DFT results

Compound	Space group	Case	Functional	Remark	Result
Al2 Ga1 Ni1 Rh2 Ti3	Amm2	neutral Rh vacancy, 27-atom supercell, referenced to the pure elements	HSE06	doubtful: it includes the strain energy of another functional's geometry	formation energy 3.96 eV
Mo2 Nb1 Ta1 W4	P-4m2	-	r2SCAN	-	density of states within about 0.4 eV of the Fermi level 0.409 states/eV per atom
MnCo2Ge	Fm-3m	Cr substituting for Mn, 12.5% Cr	PBEsol+DMFT	-	largest lasting moment of a d shell in the paramagnet 3.377 μB; largest instantaneous moment of a d shell 3.563 μB
VCo	Pm-3m	-	HSE06	-	theoretical band gap 0.00 eV
Nb5 Se2	I4/mmm	isolated sheet, 1-layer	HSE06+D3(BJ)	-	density of states within about 0.2 eV of the Fermi level 0.597 states/eV per atom
In1 La2 Pd2	P4/mbm	-	PBEsol	-	formation energy -0.82 eV per atom
Cd1 Hg1 Se2	I-42d	neutral Cd vacancy, 32-atom supercell, referenced to the pure elements	r2SCAN	-	formation energy 3.37 eV
ZrPtPd2	P4/mmm	neutral Pt vacancy, 32-atom cell	PBEsol	doubtful: the average over energy may be far from the value at the Fermi level itself, and can even change the other way	density of states within about 0.4 eV of the Fermi level 0.472 states/eV per atom
Ga2Te5	I4/m	Pb substituting for Ga, 1 in 16	LDA	doubtful: it includes the strain energy of another functional's geometry	substitution energy 1.03 eV
Al1 Cr1 Mn1	I4mm	(100) face, film thickness 4.2 Å	PBEsol	doubtful: the cell's symmetry or starting geometry may have kept it from a lower structure	mean distance to the nearest neighbour 2.289 Å; distance between the film's outermost nuclei 3.380 Å; shortest distance between two atoms 1.883 Å
Cl2 H1 La1	P6_3/mmc	neutral interstitial Li, 32-atom supercell	r2SCAN+D3(BJ)	-	largest shift of a host atom 0.267 Å
Al1 B3 N1 P3	Amm2	-	MACE-MPA-0 (machine-learned potential)	-	formation energy -0.42 eV per atom
Al2 Rh1 Zr6	P-62m	neutral Al vacancy, 27-atom supercell, referenced to the pure elements	r2SCAN	doubtful	formation energy 2.94 eV
Cr1 Ga1 Pt6	P4/mmm	substitutional Cd impurity at the Ga site, 1 of 4 replaced	PBEsol	-	substitution energy 0.85 eV
Cu3 Sn1	P6_3/mmc	substitutional Ga impurity at the Cu site, 1 of 18 replaced	HSE06	-	density of states within about 0.4 eV of the Fermi level 0.199 states/eV per atom
Ti4Pd4Zn	I4/mmm	(001) surface, 7.6 Å film	vdW-DF-cx	doubtful: it includes the strain energy of another functional's geometry	surface energy 2.25 J/m²
Ca2 O3 Zn1	Cmc2_1	(110) face, film thickness 11.2 Å	LDA	doubtful: the cells may differ in a second way, such as a distortion that only some of them made, so their differences needn't come from the stated change	ionization potential 3.84 eV
Ni2 P3 V4	-	(010)-oriented film, approximately 10 Å in thickness, {10-10}-oriented in the parent hexagonal frame, tungsten in place of the outermost vanadium	HSEsol	-	theoretical band gap 0.00 eV
Ag3 Hf1	P4/nmm	(100) face, film thickness 8.0 Å	r2SCAN	-	density of states within about 0.2 eV of the Fermi level 0.469 states/eV per atom
Mg6 S5 Se1	C2/m	substitutional Te impurity at the Se site, 1 of 6 replaced	evGW@r2SCAN	-	theoretical widest gap near the Fermi level 4.079 eV; theoretical gap between filled and empty levels 4.079 eV
Rh5 W3	Amm2	substitutional Nb impurity at the W site (site 1 of 3), 1 of 12 replaced	PBEsol	-	density of states within about 0.4 eV of the Fermi level 0.752 states/eV per atom
Hf1 Pd9 Sn2	P4/mmm	neutral Hf-on-Pd antisite (site 1 of 4), 24-atom supercell	r2SCAN	-	mean outward shift of the defect site's first shell of neighbours 0.016 Å; largest shift of a host atom 0.036 Å
Mo4 Nb3	R-3	-	rMS-RPBEl	-	density of states within about 0.4 eV of the Fermi level 0.618 states/eV per atom
Pd3 Pt1 Se8	R-3	-	PBEsol	-	density 8.226 g/cm³; mean distance to the nearest neighbour 2.537 Å; lattice constant a 8.664 Å; lattice constant c 10.68 Å; mean distance from Pd to its 6 nearest neighbours 2.560 Å; mean distance from Pt to its 6 nearest neighbours 2.541 Å